DFT results

trigonal Nb2 Re2 S5 Te3 (P3m1, trigonal), biaxial ε_∥ = -1%, (0001) plane by PBEsol+DMFT => largest persistent d-electron local moment in the paramagnet 0.221 μ_B, largest unscreened (instantaneous) d-shell local moment 1.693 μ_B, mass enhancement m*/m 1.060
B3Al5As3P5 (R3m) by PET-MAD-S 1.6 (machine-learned potential) => E_f -0.31 eV per atom
rhombohedral Br1 Cl2 Rb1 (R-3m, rhombohedral), biaxial ε_∥ = -2%, (0001) plane by PBEsol => volume 28.5 Å³ per atom
trigonal C1 Hf1 O8 Si2 (P3, trigonal) by r²SCAN => E_f -2.52 eV per atom
cubic Cu3 Li1 Te4 Zr1 (P-43m, cubic) by AM05 => E_f -0.42 eV per atom
Rb4Te3Se (Pm) by TASK => directionally averaged hole effective mass (harmonic mean) 0.812 m_e, median of the optical transition energies 6.736 eV
monoclinic ordered PtS1.25Te0.75 (Pm, monoclinic) by r2SCAN+D3(BJ) => E_f -0.44 eV per atom
monoclinic C6H6S6 (P2_1/c, monoclinic) by r2SCAN+D3(BJ) (remark: doubtful) => directionally averaged hole effective mass (harmonic mean) 3.476 m_e
YbPd2Pt (P4/mmm) by HSE06 => frequency of the lowest Γ-point optical mode (negative values denote imaginary frequencies) 94.47 cm⁻¹
tetragonal Al5 Cu1 Rh4 (P4/mmm, tetragonal) by r²SCAN => power reflection coefficient at 589 nm 53.92 %, n at 589 nm 2.381, k at 589 nm 3.040, n at 193 nm 2.332, k at 193 nm 1.780
orthorhombic Cd2 Pb3 S3 Se2 (Imm2, orthorhombic) by LDA (VWN) => average electron effective mass 0.72 m_e
monoclinic Cd1 N3 Sb1 Zn1 (Cm, monoclinic) by SevenNet-0+D3(BJ) (machine-learned potential) => polycrystalline shear modulus in the Voigt-Reuss-Hill approximation 42.14 GPa, Hill-averaged Young's modulus 113.8 GPa, polycrystalline Poisson's ratio ν (Hill average) 0.351, polycrystalline P-wave velocity 5.299 km s⁻¹, aggregate shear-wave velocity V_S 2.540 km s⁻¹, Debye temperature (elastic) 348.9 K